Calculated properties

According to r2SCAN+rVV10 with PBEsol's Born charges and ε∞, Na/Nb co-doped CaTiO3 perovskite (4 Na replacing Ca and 4 Nb replacing Ti per 8 f.u.) (1 SQS cell, unstressed, sp. gr. P1, apc ≤ bpc ≤ cpc, monodomain, 0 K, const. strain) (remark: this method missed its lab check; the perovskite cell's tilts and polarity may come from its cation order; the cell is polar, so this may be a frozen ferroelectric's response; its force constants are noisier than usual; r2SCAN+rVV10 overestimates undoped CaTiO3's permittivity) has a min. principal dielectric constant (static) of 102, an intermediate principal static dielectric constant of 132 and a max. principal static k-value of 163.
At the DD-PBE0 on HSE06 geometries level, the complex formed by an aluminum-for-tin substitution and an aluminum-for-tin substitution in rutile SnO2 in P42/mnm (charge 0, spin 1, about C1 symmetry, nucleus: O with 1 Al at 2.11 Å and 2 Sn at 2.23 to 2.26 Å, 2.78 Å from the atom with the most spin) shows a ¹⁷O Fermi contact term of -27.0 MHz, an A_dip(¹⁷O) (A∥ = A_iso + 2A_dip) of -64.7 MHz, an oxygen-17 quadrupole coupling constant (QCC) of -13.1 MHz and a ∫(ρ↑ − ρ↓) dV over the atom's Voronoi cell of 0.898 electrons.
At the HSE06 on r2SCAN geometries level, a Ga atom (neighbours O at 1.80, 1.81 and 1.86 Å; nearest metal Ga at 2.62 Å; 1.92 Å from the defect) with the most spin in its sphere at an O vacancy holding one H (charge 0; as H on metal; the missing O was bonded to 2 Ga and 1 Zn; nearest metals Ga at 1.6 Å, Ga at 1.9 Å, Zn at 2.3 Å, Ga at 3.0 Å and Ga at 3.3 Å) in amorphous Ga-Zn oxide (Ga:Zn = 5:1) (remark: a learned potential made the glass; this form is never the stable one in HSE06) shows a Ns↑ − Ns↓ in the atom's PAW sphere of 0.075 electrons, a p-orbital spin population in the atom's PAW sphere of 0.104 electrons and a d component of the site-projected spin magnetisation (PAW sphere) of 0.015 electrons.
According to r2SCAN + transition-state theory, H_i in a-In-Ga-Sn-O (In:Ga:Sn = 1:1:1) (mean across sites) (remark: a learned potential made the glass; not checked against measurements) has an order of magnitude (log10) of the per-second rate at which the proton moves to another O by its lowest-barrier hop at 100 °C, charge state +1 of 3.8, an order of magnitude (log10) of the per-second rate at which the proton moves to another O by its lowest-barrier hop at 250 °C, charge state +1 of 6.4 and an order of magnitude (log10) of the per-second rate at which the proton moves to another O by its lowest-barrier hop at 400 °C, charge state +1 of 7.9.
At the DD-r2SCAN level, interstitial Fe in zinc-blende GaAs in F-43m (in its lowest form at each charge) shows a relaxation volume in charge state +1 with the Fermi level at the valence band maximum of 8.9 Å³, a relaxation volume in charge state +1 with the Fermi level at the conduction band minimum of 27.1 Å³, a linear strain dependence of the formation energy under in-plane biaxial tension on (001), defect charge +1, Fermi level pinned at the valence band edge of -48 meV/%, a lowest slope of formation energy vs. tensile strain among defect orientations, uniaxial stress along [110], charge +1, Fermi level at the valence band maximum of -28 meV/% and a maximum strain derivative of the defect formation energy over orientations, uniaxial tension along [110], charge state +1, Fermi level at the VBM of -19 meV/%.
According to harmonic transition-state theory on optB88-vdW//rev-vdW-DF2, the reaction Ru(tmm)(CO)3* → Ru(CH2C(CH)CH2)(CO)3* + H* on Al-terminated RuAl(100) precovered with 16.1 H per nm² (1.61 nm² cell, tmm: trimethylenemethane) (remark: the same calculation in rev-vdW-DF2 missed its lab check on clean surfaces' barriers; may be too fast, as any rise to the separated fragments isn't counted) has a log10(kf/s⁻¹) at 200 °C of 2.6, a log10(kf/s⁻¹) at 300 °C of 4.4 and a log10(kf/s⁻¹) at 400 °C of 5.8.
According to binary-encounter-Bethe (BEB) theory on G0W0 levels//ωB97X-D3(BJ), gaseous C6H5Cl (name: chlorobenzene) (remark: not checked against measurements) has an electron-impact ionization rate constant (Maxwellian EEDF, Te = 2 eV) of 4.9e-16 m³/s, an electron-impact ionization rate constant (Maxwellian EEDF, Te = 3 eV) of 3.8e-15 m³/s, an electron-impact ionization rate constant (Maxwellian EEDF, Te = 5 eV) of 2.4e-14 m³/s and an electron-impact ionization rate constant (Maxwellian EEDF, Te = 10 eV) of 1.2e-13 m³/s.
According to r2SCAN+rVV10, the etch step (*Ge)2GeCl2 + HF(g) → (*Ge)GeCl2F + *GeH (HF breaking the Ge-Ge back bond; once the site has reacted with 1 Cl2) on Ge(100)-(2×1), with one Cl on each dimer atom (1.28 nm² cell) (remark: includes the strain of a crowded layer) has a barrier ZPE correction (referenced to the adsorbed initial state) of -0.05 eV, a zero-point correction to the barrier measured from the separated reactants of 0.01 eV, a ΔZPE_ads (before reaction) of 0.05 eV and a ZPE correction to the reaction energy (separated reactants → product) of 0.01 eV.
According to r2SCAN, a regular Ge-Ge bond with added H near the interface of GeO2 on Ge(001) (distance from interface 1 into the Ge: 1.1 Å) (remark: one site in one model; the passivant doesn't stay bonded at the defect; the defect moves or rebonds away from this site; includes a wider rearrangement of the stack; not checked against measurements) has an energy change on passivation, with atoms exchanged with H2 molecules and the Fermi level at the centre of the germanium band gap (negative if energy is released) of 0.01 eV.
At the HSE06 level, the complex formed by an yttrium-for-aluminum substitution and a chlorine-for-oxygen substitution in α-Al2O3 in R-3c (charge 0, spin 1/2, about C1 symmetry, nucleus: Al with 6 O at 1.83 to 2.02 Å, 2.89 Å from the atom with the most spin) (remark: this charge is never the stable one; the isotropic part lacks core polarization) shows a ²⁷Al isotropic hyperfine coupling constant of 19.5 MHz and a ²⁷Al anisotropic hyperfine constant b (A∥ = a + 2b) of 0.40 MHz.
According to r2SCAN, Pd_Ti in a-Ti35Al15N50 (mean value over the sites sampled) (remark: not checked against measurements; a learned potential made the glass; some hops end in hardly any well; sites were chosen for an easy hop of the host's atom) has an Em into a neighbouring V_Ti of 0.64 eV.
At the PBEsol level, randomly placed Nb atoms on Sc sites in Al3Sc in Pm-3m (12.0 per 100 lattice sites, or 48% of the Sc sites) shows an rms displacement u_rms of atoms from their lattice sites of 0.03 angstrom and a largest principal strain against the perfect crystal at equal volume, in any cell, uncertain by up to 2 points of 0.1 %.
At the r2SCAN-D4//ωB97X-D3(BJ) level, the gas-phase dissociative electron attachment e⁻ + AlMe2(iPr-amd) → AlMe(iPr-amd) + CH3⁻ (iPr-amd: N,N'-diisopropylacetamidinato) (remark: not checked against measurements) shows a reaction threshold energy from thermochemistry at 0 K of 3.51 eV.
At the PBEsol on HSE06 geometries level, La on Hf's site next to S on O's site in monoclinic HfO2 in P21/c (charge 0, spin 1/2, on the O site with 3 Hf at a mean 2.08 Å, about C1 symmetry, nucleus: O with 3 Hf at 2.09 to 2.23 Å and 1 La at 2.42 Å, 3.01 Å from the atom with the most spin) (remark: this charge is never the stable one) shows a ¹⁷O Fermi contact term of -5.22 MHz, an A_dip(¹⁷O) (A∥ = A_iso + 2A_dip) of -4.23 MHz, an oxygen-17 quadrupole coupling constant (QCC) of 0.80 MHz and a ∫(ρ↑ − ρ↓) dV over the atom's Voronoi cell of 0.030 electrons.
At the r2SCAN+rVV10 level, single Pb atom on freestanding monolayer 1H-MoSe2 with an O_Se substitutional defect in the upper face (remark: not checked against measurements; assumes that the spin changes freely) shows a ΔE‡ for downward passage through the sheet, relative to the landing site on the upper face of 5.27 eV and a penetration barrier from below, relative to the landing site of 4.91 eV.
According to HSE06 + one-dimensional multiphonon theory, the complex formed by the gallium vacancy and a magnesium-for-gallium substitution in wurtzite GaN in P63mc (total magnetic moment 0 μB for q = 0 and 1 μB for q = -1, metastable configuration at q = -1) (remark: a lower electronic state was found; such values missed their lab check badly, and real capture can be far faster) has a direct MPE electron capture cross section at 300 K (initial charge 0) of 4.3e-16 cm², a direct MPE electron capture cross section at 150 K (initial charge 0) of 4.8e-16 cm², a direct MPE electron capture cross section at 450 K (initial charge 0) of 4.2e-16 cm², a Cn (300 K, direct multiphonon capture, defect charge q = 0 before capture) of 1.1e-08 cm³/s and an apparent activation energy for thermally activated electron capture, from σn(T) near 300 K, capture at charge 0 of 0.00 eV.
At the HSE06 on r2SCAN+rVV10 geometries level, an α-In2Se3-type monolayer of In2S2Se (S-In-Se-In-S from the bottom) (relaxed from a polar starting structure with the fourfold-coordinated metal at the bottom and the sixfold-coordinated one on top) (remark: not checked against measurements; another form is lower than the polar one) shows a VB maximum at 0.25 of the Γ-to-M segment (upper vacuum level set to zero) of -7.275 eV and an E_CBM at Γ w.r.t. the vacuum above the top surface of -5.694 eV.
At the HISS level, a regular Si-Si bond with added NH near the interface of SiO2 on Si(001) (at a depth of 0.2 Å in amorphous SiO2 from interface 2) (remark: one site in one model; a lower structure may be missing; not checked against measurements) shows a ΔE_pass vs. N2 and H2 molecules, Fermi level at the Si midgap (exothermic < 0) of -1.23 eV and a passivation reaction energy (negative if exothermic) from NH3, releasing H2, Fermi level at mid-gap of Si of 0.00 eV.
According to ωB97M-V/C-PCM//B3LYP-D4, NH3-assisted hydrolysis of the B-O bond in BF2-OSi(OH)3 (a borosilicate glass cluster model) in aqueous solution (3 additional explicit water molecules, 1 M etchant, associative mechanism) (remark: this method missed its lab check) has a Gibbs free energy of the reactant complex relative to the separated reactants at 25 °C of 13.1 kJ mol⁻¹, a relative Gibbs energy of intermediate 1 (adduct, 25 °C, separated reactants = 0) of -74.2 kJ mol⁻¹, a ΔG of TS2 vs. separated reactants (H transfer, 25 °C) of 1.4 kJ mol⁻¹, a relative Gibbs energy of the adduct INT2 (25 °C, separated reactants as zero) of -6.2 kJ mol⁻¹ and a G(product complex) − G(separated reactants) at 25 °C of -67.0 kJ mol⁻¹.
At the PBEsol ΔSCF on r2SCAN+rVV10 geometries level, a Si atom (bonded to 3 C and N) of intact adsorbed SiMe3(NMe2) on clean β-Ga2O3(010) surface (surface coverage 0.73 nm⁻²) (remark: its lab check passed, but had no case like this; the surface is metastable, as it has a lower form) shows a BE(Si 2p3/2) relative to E_vac of the surface prior to adsorption (single-line experimental calibration) of 106.88 eV.
At the rev-vdW-DF2 level, the band of the Si-O stretch of OH bonded to Si (mixed with the bend of OH bonded to Si; motion of the slab's own bonds; 6 modes per cell) at the reacting site before the step O-H* + Mo(NtBu)2(NMe2)2 → O-Mo(NtBu)2(NMe2)* + HNMe2 on α-cristobalite SiO2(101) with 4.9 single silanols per nm² (1.6 nm² cell) (remark: such values missed their lab check in r2SCAN+rVV10) shows an intensity-weighted mean harmonic frequency of 894 cm-1.
According to r2SCAN, interstitial O near the interface of Al2SiO5 on GaN(0001) (1.3 Å into the GaN from interface 2, the N face, (000-1), of GaN against Al2SiO5, bonded to 4 Ga at charge +2, bonded to 3 Ga at charge -2, Fermi level at the VBM of GaN, against O2 molecules) (remark: one site in one model; includes a wider rearrangement of the stack; the defect moves or rebonds away from this site; its depth differs with its charge; not checked against measurements) has a formation energy of the defect with charge q = +2 of -1.15 eV.
At the LAK on r2SCAN geometries level, a Zn atom (bonded to 4 O; 3.69 Å from the defect) at interstitial H (charge -1; as H on metal; nearest metals Zn at 1.6 Å, Zn at 1.7 Å, Zn at 2.4 Å, Zn at 2.4 Å and Zn at 3.0 Å) in amorphous GaZnO_x (Ga/Zn = 1/5) (remark: such values missed their lab check; a learned potential made the glass; usually not the lowest form at this charge; the sign means little, as η is near 1) shows a C_Q (e²qQ/h) of ⁶⁷Zn of 17.5 MHz.
According to DD-PBE0, F interstitial in amorphous In-Zn-O (In:Zn = 1:1) (mean across sites) (remark: a learned potential made the glass; not checked against measurements; a lower hop is often missed; one hop doesn't show how mobile it is) has a lowest energy barrier for one F jump between sites at charge state -1 of 0.97 eV.